Computed values

At the optB88-vdW level, RhPd2In4 (I4/mmm) shows an average DOS within approximately ±0.4 eV of the Fermi level of 0.500 states/eV per atom.
According to HSEsol, a neutral Sb vacancy in LaPtSb (P63mc) (24-atom cell) has an average DOS within approximately ±0.4 eV of the Fermi level of 0.211 states/eV per atom.
According to DFT-r2SCAN, Au substituting for Rh (site 4 of 4) in RuRh7Pt4 (P-3m1) (3.57% Au) has an average DOS within approximately ±0.4 eV of the Fermi level of 1.397 states/eV per atom.
At the DFT-r2SCAN level, a W substitutional on Ti in tetragonal Ga4 Nb2 Ti1 (I4/mmm) (1 out of 4) shows an average DOS within approximately ±0.4 eV of the Fermi level of 0.443 states/eV per atom.
At the DFT (LDA) level, an In substitutional on Ga (9-fold site) in tetragonal Ca1 Ga6 Ni1 (P4/mmm) (1 out of 24) shows an average DOS within approximately ±0.4 eV of the Fermi level of 0.283 states/eV per atom.
According to rev-vdW-DF2, a Cd substitutional on Mg (next to 4 Mg and 12 Zn) in trigonal Mg3 Ti1 Zn8 (P3m1) (1 out of 9) has an average DOS within approximately ±0.4 eV of the Fermi level of 0.518 states/eV per atom.
At the DFT-HSE06 level, a neutral Ge vacancy (next to 5 Mo and 5 W) in W5Mo5Ge6 (P1) (32-atom cell) shows an average DOS within approximately ±0.4 eV of the Fermi level of 0.436 states/eV per atom.
At the r2SCAN+D3(BJ)+SOC level, orthorhombic Ir3 Pt1 Si4 Zr2 (C222) shows an average DOS within approximately ±0.4 eV of the Fermi level of 0.373 states/eV per atom.
According to HSE12s, orthorhombic Au1 Sr4 Zn3 (Pmm2) has an average DOS within approximately ±0.4 eV of the Fermi level of 0.692 states/eV per atom.
At the LAK level, an As substitutional on Se (site 3 of 3) in hexagonal Se3 Ta2 Te1 (P$\bar{6}$m2) (1 out of 18) shows an average DOS within approximately ±0.4 eV of the Fermi level of 0.679 states/eV per atom.
According to BLYP, a neutral missing O atom (next to 1 Hf and 1 Mo) in trigonal Ba3 Hf2 Mo1 O9 (P$\bar{3}$m1) (supercell size: 30 atoms) has an average DOS within approximately ±0.4 eV of the Fermi level of 0.190 states/eV per atom, a spin polarization around the Fermi energy of 65.51 %, a net spin magnetic moment per cell of 5.774 Bohr magnetons and a largest on-site spin moment of 2.195 Bohr magnetons.
At the DFT-PBEsol level, neutral Ta on the vanadium site in rhombohedral Ni1 Ta2 V3 (R$\bar{3}$m) (supercell size: 24 atoms) shows an average DOS within approximately ±0.4 eV of the Fermi level of 1.081 states/eV per atom.
At the DFT-HSE06 level, neutral Sc on the Hf site in monoclinic Hf2 N6 Sc3 Zr1 (C2/m) (supercell size: 36 atoms) shows an average DOS within approximately ±0.4 eV of the Fermi level of 0.181 states/eV per atom.
According to DFT-PBEsol, a Li substitutional on Zn in tetragonal Sc4 Zn1 (I4/mmm) (1 out of 5) has an average DOS within approximately ±0.4 eV of the Fermi level of 1.484 states/eV per atom.
At the MS-B86bl level, a Si substitutional on Ga in orthorhombic Ca1 Ga2 Mg5 (Immm) (1 out of 6) shows an average DOS within approximately ±0.4 eV of the Fermi level of 0.362 states/eV per atom.
At the HSE12 level, orthorhombic Cu2 Ir5 (Immm) shows an average DOS within approximately ±0.4 eV of the Fermi level of 0.617 states/eV per atom.